Benchmark for TbCo12B6 (R-3m)

Lattice constant a
- expt.: 9.454 Å (SrNi12B6 type, 298 K)
- calculated, DFT (PBE): 9.383 Å

Lattice constant c
- expt.: 7.453 Å (SrNi12B6 type, 298 K)
- expt.: 7.44 Å (SrNi12B6 type, 298 K)
- calculated, DFT (PBE): 7.4 Å